tetragonal NiTiHf2 [#99] was studied in r2SCAN meta-GGA (remark: doubtful), where its phonon contribution to the basal-plane electrical resistivity at 300 K equals 84.43 micro-ohm cm, its phonon contribution to the c-axis resistivity at 300 K equals 116.7 micro-ohm cm, its total EPC strength λ equals 1.030 and its electronic mean free path ℓ at 300 K equals 1.446 nm.

Within LAK, Ru7Pd [Im-3m] is found to have an E_f of 0.60 eV/atom.

Within r2SCAN meta-GGA, tetragonal Be2Cd2MgTe5 [#119] is found to have a me* of 0.18 m_e.

Within DFT (PBEsol), monoclinic Hg3CdTeSe3 [#8] is found to have a lowest zone-center optical phonon frequency (negative if imaginary) of 20.89 1/cm.

Within rVV10, trigonal SnHfS4 [#164] (2/2 superlattice) is found to have a volume per atom of 23.2 Å³/atom.

hexagonal V6Ge2P [#189] was studied in PET-OMat-S (machine-learned potential), where its E_f equals -0.50 eV/atom.

Within MACE-MPA-0 (machine-learned potential), tetragonal GaHg3Sr [#107] is found to have a volume per atom of 27.0 Å³/atom.

Within HSE03, trigonal Cu3NaSSe [#156] is found to have a calculated Eg^dir of 2.146 eV and a hole effective mass (harmonic mean over directions) of 0.657 m_e.

monoclinic Bi4Al3In [#8] was studied in GAM (remark: without LO-TO splitting), where its top zone-centre optical mode equals 259 1/cm.

rhombohedral Bi2AuK4Rb [#166] was studied in r2SCAN meta-GGA, where its hole effective mass (harmonic mean over directions) equals 0.665 m_e.

Within HISS, triclinic Ni10MoV [#2] is found to have a calculated band gap Eg of 0.00 eV.

Within r2SCAN meta-GGA, orthorhombic Hf2PbBaO6 [#44] is found to have a me* of 0.43 m_e.